DFT results

AlCuAgTi (#216), fixed ScAgCuAl cell | DFT (r2SCAN) | density of states within about 0.2 eV of the Fermi level: 0.491 states/eV per atom | mean Fermi velocity: 4.460 10⁵ m/s | shear modulus (Hill average): 30.41 GPa | Young's modulus (Hill average): 82.24 GPa | elastic constant C11: 106.0 GPa | elastic constant C12: 86.26 GPa
In2Co2Y3La (#8), +1% (001) biaxial strain | WC | density of states within about 0.2 eV of the Fermi level: 0.721 states/eV per atom
Rh2SiAs (#26) | WC | density of states within about 0.2 eV of the Fermi level: 0.190 states/eV per atom
Cr2VTa5 (#139) | DFT (r2SCAN) | density of states within about 0.2 eV of the Fermi level: 1.284 states/eV per atom
Cd3MgO4 (#47) | TPSS | density of states within about 0.2 eV of the Fermi level: 0.083 states/eV per atom
AlIn2Sb3 (#139), ε_[110] = +3%, uniaxial | rVV10 | density of states within about 0.2 eV of the Fermi level: 0.614 states/eV per atom
TaBiSe4 (#12) | rev-vdW-DF2 | density of states within about 0.2 eV of the Fermi level: 0.203 states/eV per atom
CuPbOS (P4/nmm) | DFT (LDA) (remark: doubtful: the average over energy may be far from the value at the Fermi level itself, and can even change the other way) | density of states within about 0.2 eV of the Fermi level: 0.457 states/eV per atom
Ga2Pd4Mg3 (#164), (0001) in-plane biaxial strain of +2.4%, no out-of-plane cell relaxation | DFT (LDA) (remark: doubtful) | density of states within about 0.2 eV of the Fermi level: 0.381 states/eV per atom
MnFeCo3Ni3 (Amm2) | DFT (r2SCAN) | density of states within about 0.2 eV of the Fermi level: 0.672 states/eV per atom | spin polarisation near the Fermi level: -58.88 % | largest spin moment on one atom: 3.377 μB
Ta8In (I4/mmm) | AM05 | density of states within about 0.2 eV of the Fermi level: 0.985 states/eV per atom
SnCu2SiP4 (#82) | DFT (r2SCAN) | density of states within about 0.2 eV of the Fermi level: 0.486 states/eV per atom | shear modulus (Hill average): 24.30 GPa | Young's modulus (Hill average): 66.90 GPa | elastic constant C11: 103.6 GPa | elastic constant C12: 88.23 GPa | elastic constant C13: 76.64 GPa
Fe4EuCaSi4 (#65) | PBEsol+SOC | density of states within about 0.2 eV of the Fermi level: 1.407 states/eV per atom | largest spin moment on one atom: 6.314 μB | largest orbital moment on one atom, in size: 0.545 μB
A15 PtCr3 | MN15-L | density of states within about 0.2 eV of the Fermi level: 1.343 states/eV per atom
Al8Au (#139), -1.5% (100) biaxial strain | r2SCAN-L | density of states within about 0.2 eV of the Fermi level: 0.327 states/eV per atom
Al5Cu2Ag2Co (#8) | r2SCAN+rVV10 | density of states within about 0.2 eV of the Fermi level: 0.279 states/eV per atom